DFT results

With ωB97X-D3(BJ), we obtain for gaseous Hf(NMe2)3(OSiH3)⁻ (doublet, anion of: tris(dimethylamido)(siloxo)hafnium) (remark: the ion is at best metastable) a shortest centre–ligand Hf–N bond distance of 2.097 Å, a longest Hf–N distance from the central atom to a ligand of 2.130 Å, a Hf–O separation of 2.066 Å, a N-Hf-N bond angle (min.) of 93 deg, a maximum bond angle θ(N-Hf-N) of 124 deg and a smallest N–Hf–O valence angle of 94 deg.